DFT results

Rb₂(O₂)₂Cl (P4₂/mnm) / HSE06 / max abs(m) in O atomic spheres: 0.52 μ_B